{"compound": "non-crystalline In–Ga–Zn oxide with [In]:[Ga]:[Zn] = 5:1:3", "system": "24 Zn atoms, quenched sample no. 6, free of defects", "method": "DFT (r2SCAN)", "remark": "not checked against measurements; a learned potential made the glass", "Zn 1s XPS binding energy shift from the all-Zn average (initial-state approximation, mean of the 16 sites coordinated to 4 O) [eV]": 0.04, "Zn 1s XPS binding energy shift from the all-Zn average (initial-state approximation, mean of the 8 sites coordinated to 5 O) [eV]": -0.07}
{"compound": "amorphous Ga-Zn oxide (Ga:Zn = 1:1)", "system": "36 Zn atoms, defect-free, quenched sample 8", "method": "DFT (r2SCAN)", "remark": "not checked against measurements; a learned potential made the glass", "Zn 1s XPS binding energy shift from the all-Zn average (initial-state approximation, mean of the 29 sites coordinated to 4 O) [eV]": 0.09, "Zn 1s XPS binding energy shift from the all-Zn average (initial-state approximation, mean of the 7 sites coordinated to 5 O) [eV]": -0.38}
{"compound": "non-crystalline In–Ga–Zn oxide with [In]:[Ga]:[Zn] = 1:4:1", "system": "12 Zn atoms, quenched sample no. 5, free of defects", "method": "DFT (r2SCAN)", "remark": "not checked against measurements; a learned potential made the glass", "Zn 1s XPS binding energy shift from the all-Zn average (initial-state approximation, mean of the 7 sites coordinated to 4 O) [eV]": 0.11, "Zn 1s XPS binding energy shift from the all-Zn average (initial-state approximation, mean of the 5 sites coordinated to 5 O) [eV]": -0.15}